Simulation summary

Calculations on 4-hydroxypent-3-en-2-one (acetylacetone enol) adsorbed on the bare RuO₂ (110) facet (coverage 0.85 per nm², intact) with r2SCAN+rVV10 (remark: the slab's magnetism is unchecked; the slab's magnetism is probably much exaggerated; at best metastable, as a reacted form is lower in r2SCAN+rVV10) yield a total Bader charge summed over the adsorbate atoms, net of nuclear charge of 1.17 e, a change in work function on adsorption (ΔΦ) of -1.93 eV and an absolute net spin population of the adsorbate from Hirshfeld analysis of 0.02 μ_B.
With r²SCAN, we obtain for an O atom (neighbours Zn at 1.96 Å (which has 4 O), Zn at 2.04 Å (5 O), Zn at 2.06 Å (4 O), Zn at 2.09 Å (4 O), In at 2.63 Å (5 O); 3.93 Å from the defect) at an O vacancy holding one H (charge -1; as H on metal; the missing O was bonded to 4 In; nearest metals In at 1.9 Å, In at 2.2 Å, In at 2.3 Å, In at 2.7 Å and Zn at 2.9 Å) in amorphous In-Zn-O with In:Zn = 1:2 (remark: not checked against measurements; a learned potential made the glass; it may ionize in a larger cell; metals trap two of the electrons, and in HSE06 such forms are almost never as stable as charge +1; without the cell's charged background, about 0.2 eV higher per unit of positive charge; with the core hole its sign may differ) an O 1s binding energy shift in the initial-state approximation, relative to the O mean in the pristine film of 0.19 eV and a ΔE_B(O 1s, initial state) with respect to the same site in the defect-free cell of -0.45 eV.